* clean (0001) surface of ruthenium, reaction [C6H15O3Si]* + RuCp2 → C5H5* + [C6H15O3Si]Ru(C5H5)* (RuCp2 = bis(cyclopentadienyl)ruthenium) at a full inhibitor layer of trimethoxy(propyl)silane (bound by Si(nPr)(OMe)3 → SiC6H15O3* + ½ H2; 1.9 per nm²), in-plane cell area 1.57 nm²: rev-vdW-DF2//r2SCAN+rVV10 (remark: not checked against measurements; a structure isn't fully relaxed; from a constrained structure, not a true saddle) transition-state energy relative to the separated reactants 4.01 eV, Ea from the adsorbed state 4.63 eV
* amorphous SiO2 with 4.1 OH/nm², reaction Ru(dmbd)(CO)3 → Ru(dmbd)(CO)2* + CO (Ru(dmbd)(CO)3 = tricarbonyl(2,3-dimethylbutadiene)ruthenium) at a full inhibitor layer of bis(dimethylamino)dimethylsilane (bound by SiMe2(NMe2)2 + H* → SiC4H12N* + C2H7N; 2.1 per nm²), in-plane cell area 1.45 nm²: HSE06-D3(BJ)//r2SCAN+rVV10 (remark: not checked against measurements; one patch of a glass that a learned potential made; the slab has a lower form) transition-state energy relative to the separated reactants 1.56 eV, Ea from the adsorbed state 2.32 eV, reaction energy from the separated reactants to the adsorbed products 1.32 eV, overall reaction energy, separated reactants to separated products 1.47 eV
* clean (110) surface of tungsten, reaction Zr(NMe2)4 → C8H23N4Zr* + H* (by C-H scission; Zr(NMe2)4 = tetrakis(dimethylamido)zirconium) at a full inhibitor layer of (dimethylamino)trimethylsilane (bound by SiMe3(NMe2) → SiC5H14N* + ½ H2; 2.0 per nm²), in-plane cell area 1.48 nm²: rev-vdW-DF2//r2SCAN+rVV10 (remark: not checked against measurements; an unconfirmed saddle; the inhibitors move aside, over an unknown barrier) transition-state energy relative to the separated reactants 0.38 eV, Ea from the adsorbed state 0.96 eV, ΔETS = ETS(with inhibitor) − ETS(without inhibitor), best site on each surface 3.58 eV
* amorphous Si3N4, surface groups: 4.3 NH2/nm² + 4.3 NH/nm², reaction Mo(CO)6 → MoC6O6(NH2)* (in which the surface's Si-N bond parts, with what it took from the surface in brackets) at a full inhibitor layer of acetylacetone (enol) (bound by Hacac + NH2* → C5H7O2* + NH3; 3.4 per nm²), in-plane cell area 1.16 nm²: r2SCAN+rVV10 (remark: not checked against measurements; from a constrained structure, not a true saddle; its edge-sharing tetrahedra may be unusually reactive; one patch of a glass that a learned potential made; the slab has a lower form) transition-state energy relative to the separated reactants 3.88 eV, Ea from the adsorbed state 4.39 eV, ΔETS = ETS(with inhibitor) − ETS(without inhibitor), best site on each surface 2.88 eV